ωB97X-D3(BJ) gives the transition state of the gas-phase reaction MoH2Cp2 + cyclo[CH2SiH2CH2SiH2] → MoH(CH2SiH2CH2SiH3)Cp2 (singlet path; second reactant: a molecular model of a carbosilane ring of two Si; surface modeled: a low-k organosilicate) a r(Si–H) for the bond being formed of 1.51 Å and a MBO of the forming Si–H bond of 0.68.

ωB97X-D3(BJ) predicts that the protolytic elimination of H2 from SiHI2N(CH3)2 + HI to form SiI3N(CH3)2 in the gas phase has a bond length r(Si–H) (reactant 1, reacting bond) of 1.47 Å, a MBO of the reacting Si–H bond in reactant 1 of 0.95, a Hirshfeld charge of Si in the first reactant of 0.29 e, a second reactant's reacting H–I bond length of 1.61 Å and a Mayer bond order of the reacting H-I bond in the second reactant of 0.99.

ωB97X-D3(BJ) predicts that the gas-phase ligand exchange RuCl4 + SiH(CH3)3 → RuHCl3 + SiCl(CH3)3 has a second reactant's reacting Si–H bond length of 1.49 Å, a Mayer bond order of the reacting Si-H bond in the second reactant of 0.94 and a Si Hirshfeld charge (reactant 2) of 0.36 e.

ωB97X-D3(BJ) gives the gas-phase ligand exchange SiH(CH3)2(N(CH3)2) + Al(CH3)3 → Si(CH3)3(N(CH3)2) + AlH(CH3)2 a bond length r(Si–H) (reactant 1, reacting bond) of 1.49 Å, a MBO of the reacting Si–H bond in reactant 1 of 0.94, a Hirshfeld charge of Si in the first reactant of 0.39 e, a second reactant's reacting Al–C bond length of 1.96 Å, a Mayer bond order of the reacting Al-C bond in the second reactant of 1.05 and an Al Hirshfeld charge (reactant 2) of 0.59 e.

B3LYP-D4/C-PCM predicts that the second transition state in the aqueous oxidation of the Si-H bond of Si(OH)-H on an edge of a ten-atom cage cut from silicon and capped with H, as on a (100) face (a cluster model of silicon) by peracetic acid with HF (3 further explicit waters, etchant at 1 mol/L, its parts already together, multistep oxidation; at this point: H-O forms, Si-H breaks, O-O breaks and 4 H transfers) has an interatomic distance r(Si-H) for the bond to the departing group of 1.586 Å and a modulus of the imaginary frequency ωi of 571 1/cm.

B3LYP-D4/C-PCM gives the intermediate in the aqueous cleavage of the Si-H bond of SiH(SiH3)2-H (a cluster model of silicon) by HF (2 further explicit waters, etchant at 1 mol/L, associative path; at this point: adduct) an interatomic distance r(Si-H) for the bond to the departing group of 1.504 Å, a Si–F distance to the incoming group of 1.779 Å and a ∠(new ligand–central atom–leaving group) of 90 degrees.

B3LYP-D4/C-PCM gives the transition state in the aqueous oxidation of the Si-H bond of SiH2(CH3)-H (a cluster model of hydrogen-rich SiC or SiCO) by H2O2 (3 further explicit waters, etchant at 1 mol/L, one-step oxidation; at this point: Si-O forms, H-O forms, Si-H breaks and O-O breaks) an interatomic distance r(Si-H) for the bond to the departing group of 1.555 Å, a modulus of the imaginary frequency ωi of 614 1/cm, a bond-forming Si–O distance of 1.887 Å and an angle between the incoming and leaving groups at the reaction center of 62 degrees.

B3LYP-D4/C-PCM predicts that the second transition state in the aqueous oxidation of the Si-H bond of Si(SiH3)F2-H (a cluster model of silicon) by H2SO5 (3 further explicit waters, etchant at 1 mol/L, its parts already together, multistep oxidation; at this point: H-O forms, Si-H breaks, O-O breaks and H transfer) has an interatomic distance r(Si-H) for the bond to the departing group of 1.576 Å and a modulus of the imaginary frequency ωi of 478 1/cm.

B3LYP-D4/C-PCM gives the second intermediate in the aqueous cleavage of the Si-H bond of SiH2(CH3)-H (a cluster model of hydrogen-rich SiC or SiCO) by OH⁻ (3 further explicit waters, etchant at 1 mol/L, associative path; at this point: with the bond broken and a new group on the center) an interatomic distance r(Si-H) for the bond to the departing group of 3.496 Å, a Si–O distance to the incoming group of 1.652 Å and a ∠(new ligand–central atom–leaving group) of 38 degrees.

ωB97X-D3(BJ) gives the transition state of the gas-phase abstraction SiH(N(CH3)2)3 + NH2 → Si(N(CH3)2)3 + NH3 (on the doublet potential energy surface) a breaking Si–H bond length of 1.62 Å, a Mayer bond order of the breaking Si–H bond of 0.70, a r(N–H) for the bond being formed of 1.46 Å and a MBO of the forming N–H bond of 0.35.

ωB97X-D3(BJ) predicts that the gas-phase oxidative addition Rh(EtCp)(CO) + SiH2Cl2 → RhH(SiHCl2)(EtCp)(CO) has a d(Si–H) of the broken bond in the product of 2.36 Å, a Mayer bond order of the broken Si-H bond in the product of 0.11, a Rh–Si internuclear separation for the product's new bond of 2.27 Å, a MBO of the newly formed Rh–Si bond in the product of 0.92, a Rh–H internuclear separation for the product's new bond of 1.56 Å and a MBO of the newly formed Rh–H bond in the product of 0.78.

ωB97X-D3(BJ) predicts that the vapor-phase conversion of RuH2(PF3)3 into RuH3(SiH3)(PF3)3 via SiH4 oxidative addition (remark: an atom bridges the metal and another atom in the product; the path may end in a higher isomer of the product) has a d(Si–H) of the broken bond in the product of 3.94 Å, a Mayer bond order of the broken Si-H bond in the product of 0.00, a Ru–Si internuclear separation for the product's new bond of 2.49 Å, a MBO of the newly formed Ru–Si bond in the product of 0.60, a Ru–H internuclear separation for the product's new bond of 1.63 Å and a MBO of the newly formed Ru–H bond in the product of 0.81.

B3LYP-D4/C-PCM gives the second transition state in the aqueous cleavage of the Si-H bond of SiH(SiH3)2-H (a cluster model of silicon) by HF (6 further explicit waters, etchant at 1 mol/L, associative path; at this point: Si-H breaks and H transfer) an interatomic distance r(Si-H) for the bond to the departing group of 1.844 Å and a modulus of the imaginary frequency ωi of 1020 1/cm.

B3LYP-D4/C-PCM gives the transition state in the aqueous oxidation of the Si-H bond of Si-H at a corner of a ten-atom cage cut from silicon and capped with H, as on a (111) face (a cluster model of silicon) by peracetic acid with HF (3 further explicit waters, etchant at 1 mol/L, its parts already together, one-step oxidation; at this point: Si-O forms, H-O forms, Si-H breaks, O-O breaks and 2 H transfers) an interatomic distance r(Si-H) for the bond to the departing group of 1.558 Å, a modulus of the imaginary frequency ωi of 580 1/cm, a bond-forming Si–O distance of 1.887 Å and an angle between the incoming and leaving groups at the reaction center of 60 degrees.

B3LYP-D4/C-PCM predicts that the intermediate in the aqueous cleavage of the Si-H bond of SiH3-H by NH2O⁻ (3 further explicit waters, etchant at 1 mol/L, associative path; at this point: adduct) has an interatomic distance r(Si-H) for the bond to the departing group of 1.502 Å, a Si–O distance to the incoming group of 1.942 Å and a ∠(new ligand–central atom–leaving group) of 88 degrees.

B3LYP-D4/C-PCM predicts that the intermediate in the aqueous cleavage of the Si-H bond of Si(SiH3)3-H (a cluster model of silicon) by HF2⁻ (6 further explicit waters, etchant at 1 mol/L, associative path; at this point: adduct) has an interatomic distance r(Si-H) for the bond to the departing group of 1.493 Å, a Si–F distance to the incoming group of 1.912 Å and a ∠(new ligand–central atom–leaving group) of 86 degrees.

B3LYP-D4/C-PCM gives the intermediate in the aqueous oxidation of the Si-H bond of Si(OSiH3)(SiH3)2-H (a cluster model of silicon's native oxide) by H2O2 with F⁻ (3 further explicit waters, etchant at 1 mol/L, its parts already together, multistep oxidation; at this point: adduct) an interatomic distance r(Si-H) for the bond to the departing group of 1.486 Å.

ωB97X-D3(BJ) predicts that the gas-phase oxidative addition Rh(hfac)(CO) + SiH2Cl2 -> RhH(SiHCl2)(hfac)(CO) (hfac = hexafluoroacetylacetonate) (hfac: hexafluoroacetylacetonate) has a d(Si–H) of the broken bond in the product of 2.13 Å, a Mayer bond order of the broken Si-H bond in the product of 0.17, a Rh–Si internuclear separation for the product's new bond of 2.24 Å, a MBO of the newly formed Rh–Si bond in the product of 1.02, a Rh–H internuclear separation for the product's new bond of 1.55 Å and a MBO of the newly formed Rh–H bond in the product of 0.80.